{"formula": "Ga2SiTe", "sg": "#122", "xc": "r2SCAN+rVV10", "ΔHf [eV per atom]": -0.2}
{"formula": "BaTmCo4O7", "sg": "#1", "xc": "r2SCAN+U+rVV10", "ΔHf [eV per atom]": -2.1}
{"formula": "CaBeSe2", "sg": "#43", "xc": "DFT-r2SCAN", "ΔHf [eV per atom]": -1.5}
{"formula": "SrCaZn3", "sg": "#63", "xc": "r2SCAN+rVV10", "ΔHf [eV per atom]": -0.2}
{"formula": "Cu2TeSe3", "sg": "#9", "xc": "DFT-HSE06", "ΔHf [eV per atom]": -0.1}
{"formula": "RbO3", "sg": "#14", "xc": "r2SCAN+U", "ΔHf [eV per atom]": -0.8}
{"formula": "MgCd2O3", "sg": "#63", "xc": "DFT-r2SCAN", "ΔHf [eV per atom]": -1.7}
{"formula": "TaMo", "sg": "#65", "xc": "DFT-r2SCAN", "ΔHf [eV per atom]": -0.1}
{"formula": "MgZr3Tc2", "sg": "#123", "xc": "DFT-r2SCAN", "ΔHf [eV per atom]": -0.3}
{"formula": "MgB2O4", "sg": "#60", "xc": "DFT-r2SCAN", "ΔHf [eV per atom]": -2.7}
{"formula": "Hf2ZrGeO8", "sg": "#121", "xc": "PBE0", "ΔHf [eV per atom]": -3.1}
{"formula": "KHg(OCN)3", "sg": "#62", "xc": "DFT-HSE06", "ΔHf [eV per atom]": -0.6}
{"formula": "Na2Au3Sn5", "sg": "#36", "xc": "DFT-r2SCAN", "ΔHf [eV per atom]": -0.2}
{"formula": "ThGe2", "sg": "Cmmm", "xc": "DFT-r2SCAN", "ΔHf [eV per atom]": -0.7}
{"formula": "Zr3FeCo8", "sg": "#160", "xc": "DFT-r2SCAN", "ΔHf [eV per atom]": -0.2}
{"formula": "InSb2Te4", "sg": "#166", "xc": "DFT-r2SCAN", "ΔHf [eV per atom]": -0.2}
{"formula": "Sr2Ag3Al", "sg": "Cm", "xc": "DFT-r2SCAN", "ΔHf [eV per atom]": -0.3}
{"formula": "NdMn6Ge6", "sg": "#191", "xc": "DFT-r2SCAN", "ΔHf [eV per atom]": -0.2}
{"formula": "AlB2", "sg": "#191", "xc": "DFT-PBEsol", "ΔHf [eV per atom]": -0.1, "experiment": "formation enthalpy -67 kJ/mol (hexagonal)"}
{"formula": "TiCr2", "sg": "#227", "xc": "DFT-r2SCAN", "ΔHf [eV per atom]": 0.1}
{"formula": "Sr2Bi2O2S3", "sg": "#12", "xc": "DFT-r2SCAN", "ΔHf [eV per atom]": -1.7}
{"formula": "Cu2ZnSiTeS3", "sg": "#8", "xc": "DFT-r2SCAN", "ΔHf [eV per atom]": -0.5}
{"formula": "Hf2(CN2)N2", "sg": "#164", "xc": "DFT-r2SCAN", "ΔHf [eV per atom]": -1.3}
{"formula": "Zr2Fe7", "sg": "#12", "xc": "DFT-r2SCAN", "ΔHf [eV per atom]": -0.1}